HSE06 on r²SCAN geometries predicts that Ga_i in amorphous Al2O3 (charge state q = 0, lowest-energy site per supercell, averaged over supercells) (remark: not checked against measurements; a learned potential made the glass; charge or spin leaves the guest in some cells; an electronic state is unsure) has a solution energy relative to a free gallium atom of 0.05 eV. transition-state theory on r²SCAN+rVV10 gives the reaction [C2H5O]* + Ru(tmm)(CO)3 → [C2H5O]Ru(tmm)(CO)2* + CO (Ru(tmm)(CO)3 = tricarbonyl(trimethylenemethane)ruthenium) at a full inhibitor layer of ethanol (bound by EtOH + OH* → C2H5O* + H2O; 4.1 per nm²), less one molecule per cell, on amorphous TiO2 with 4.1 OH per nm² (1.46 nm² cell, gas at 10 Pa) (remark: not checked against measurements; one patch of a glass that a learned potential made; with estimated vibrations) an Arrhenius activation energy for product desorption into the gas phase at 250 °C of 0.23 eV, a log10(A_des / s⁻¹) for the gaseous product at 250 °C of 14.3 and a log10[k_des(product) (s⁻¹)] at 250 °C of 12.1. r²SCAN+rVV10//rev-vdW-DF2 predicts that AlH3(N(CH3)3) adsorbed on Al-terminated θ-CuAl2(001) precovered with 1.1 dmap per nm² (1.83 nm² cell, dmap: 1-dimethylamino-2-propoxide) (remark: the same calculation in rev-vdW-DF2 missed its lab check on clean surfaces; the surface itself rearranges; the clean surface's cell may differ in width) has an adsorption energy difference from the bare surface (positive if weaker) of 0.22 eV. harmonic transition-state theory on optB88-vdW//rev-vdW-DF2 predicts that Ir(CH2CHCH2)(CO)3* → Ir(CH2CCH2)(CO)3* + H* on Ir(111) (remark: the same calculation in rev-vdW-DF2 missed its lab check on barriers; a bond is so stretched that an adsorbate may be little more than its pieces; a ligand is bound by another atom than usual; the barrier may be far too high, as the path may not begin at the reactant's lowest pose; it probably has a faster way to split) has a log10 of the forward rate constant in s⁻¹ at 200 °C of 9.4, a log10 of the forward rate constant in s⁻¹ at 300 °C of 10.1 and a log10 of the forward rate constant in s⁻¹ at 400 °C of 10.7. harmonic transition-state theory on r²SCAN+rVV10//rev-vdW-DF2 gives Al(CH3CH(CH2)CH3)I* decomposition to AlI* and CH3CH(CH2)CH3* on the Al termination of Al3Ta(110) (remark: the same calculation in rev-vdW-DF2 missed its lab check on barriers; the surface itself rearranges) a log10 of the reverse reaction rate per site in s⁻¹ at unit coverages and 300 °C of 12.9. DFT (PBEsol) predicts that a 5-atom Co cluster on Ti(0001) (lowest form found, unreacted with the surface) (remark: the same calculation in r2SCAN+rVV10 missed its lab check; a larger cell may hold a lower, longer shape; the program warned about an electronic state; the slab's magnetism may be an artefact; its magnetic state differs between methods) has an E_form per atom (vs. bulk metal) of -0.01 eV, an energy released per atom on forming the adsorbed cluster from free gas-phase atoms (positive if exothermic) of 5.83 eV and an E_frag (3 + 2 atoms, fragments adsorbed) of 0.22 eV. HSE06 (relaxed in HSE06) gives substitutional N at the O site in a-InGaZnO with In:Ga:Zn = 2:1:1 (on a fourfold O site with Zn (1.91, 1.95 Å) and In (2.18, 2.28 Å) neighbors in the pristine host, Fermi energy at the conduction band edge, with respect to ½N2 and ½O2) (remark: a learned potential made the glass; not checked against measurements, and a related check on crystals missed; one site in one model) a formation energy in charge state +1 of 5.74 eV, a formation energy in charge state 0 of 4.76 eV and a formation energy in charge state -1 of 4.02 eV. DFT (LDA) gives anatase TiO2 with 6 Ge for Ti in 8 formula units (one quasi-random cell, stress-free, space group C2/m, the ideal anatase cell's axes a ≤ b) (remark: the same calculation in r2SCAN+rVV10 missed its lab check) an ω_soft (E ∥ a) of 309 cm^-1, a wavenumber of the soft transverse optical phonon polarised along b of 308 cm^-1, a soft-mode frequency ωs in the c direction of 477 cm^-1, a Δε_soft/ε_ion along a of 0.59, a proportion of the ionic dielectric response along b arising from the soft phonon of 0.58 and a soft-mode dielectric strength normalised to the sum over all polar phonons (E ∥ c) of 0.80. DD-RSH-CAM predicts that Zn at an interstitial site in tetragonal perovskite PbTiO3 (remark: a lower state may be missing; this method missed its lab check on levels) has a spectral width of the emission at T = 300 K (h⁺ capture, initial q = +1) of 0.73 eV. PBE0-D3(BJ)/SMD//B3LYP-D4 predicts that Si-N bond scission by aqueous H2SO4 in SiF3-N(SiH3)2 (a model cluster for Si3N4) (3 additional explicit water molecules, 1 M preassociated etchant, alternative associative pathway, not the lowest path found) (remark: this method missed its lab check; rough, as a constrained structure stands in for a saddle; ωB97M-V's Si-N barriers are far below those from measured etch rates) has a Gibbs energy of activation at 25 °C taken as the largest increase from the reactants or any preceding minimum of 57.0 kJ mol⁻¹. r²SCAN+rVV10 predicts that one H2O molecule on free-standing monolayer 1H-WS2 with two S vacancies, one in each face and as close as they can be (dissociated and chemisorbed) (remark: one such state, which may not be the lowest) has a largest atomic shift in the 2D host lattice of 0.22 Å and a net spin moment of 0.00 Bohr magnetons. transition-state theory on rev-vdW-DF2//r²SCAN+rVV10 predicts that Mo(C6H6)2 adsorbed on a full inhibitor layer of (dimethylamino)trimethylsilane (bound by SiMe3(NMe2) + H* → SiC3H9* + C2H7N; 2.8 per nm²) on amorphous SiO2 with 4.1 OH per nm² (1.45 nm² cell) (remark: not checked against measurements; a structure isn't fully relaxed; one patch of a glass that a learned potential made; the slab has a lower form; with estimated vibrations) has an Arrhenius Ea for molecular desorption at 250 °C of 0.40 eV, a log10 of the molecular desorption rate constant in s⁻¹ at 150 °C of 11.6 and a log10 of the molecular desorption rate constant in s⁻¹ at 250 °C of 12.5.